DFT results

GeSb2S2Te2 (#160) by rev-vdW-DF2 -> cell parameter a 4.092 Å, c lattice constant 39.07 Å, ρ 5.589 g cm⁻³, average nearest-neighbor distance 2.803 Å, mean spacing of neighbouring layers 13.02 Å
Mg4Sb2O (#139), (001) facet, t_film = 14.4 Å by GGA-PBEsol -> E_surf 0.52 J m⁻²
monoclinic HfO2 (P21/c), (001) surface, 5.2 Å film by LDA (remark: doubtful: it includes the strain energy of another functional's geometry) -> E_surf 1.72 J m⁻²
Fe4Co, thin film exposing the (100) face, approximately 11 Å thick, {211} in cubic notation by GGA-PBE -> magnetic moment per atom 2.42 μB per atom
orthorhombic BaBr2 by GGA-PBEsol -> enthalpy of formation -2.40 eV atom⁻¹ [lab value: formation enthalpy -755 kJ/mol (298 K)]
high-temperature clinoenstatite (MgSiO3) (#15), (001) facet, t_film = 7.4 Å by HSE06@PBE -> computed min. direct gap 5.064 eV [lab value: bulk MgSiO3 (enstatite, Pbca): band gap 8.8 eV (300 K, normal-incidence specular reflectance)]
PtPdGe2 (#26), (010) facet, t_film = 18.5 Å by AM05 -> electronic DOS in a window of about ±0.2 eV centered on the Fermi energy 0.433 states/eV per atom
LiAg, (110) film, about 13 Å thick by GGA-PBEsol (remark: doubtful) -> electronic DOS in a window of about ±0.2 eV centered on the Fermi energy 0.319 states/eV per atom
RhNiAs (#129), As_Rh⁰ defect, 24 atoms per supercell, pure elements as reference by GGA-PBEsol -> E_f 2.94 eV
CsMgCl3 (#194), Br_Cl defect, 1 of 18 replaced by r²SCAN -> cell parameter a 7.315 Å, c lattice constant 6.182 Å, mean dopant-site bond length (CN = 2) 2.665 Å, relative variation of the volume per atom 1.078 %
TaN (#194), (10-10) facet, t_film = 7.5 Å by GGA-PBEsol -> electronic DOS in a window of about ±0.2 eV centered on the Fermi energy 0.471 states/eV per atom
GaAl3O6 (R3), Hg substituting for Al (site 3 of 3), 1 in 12 by GGA-PBEsol -> net magnetic moment of the simulation cell (spin only) 1 Bohr magnetons, maximum site-projected spin moment 0.163 Bohr magnetons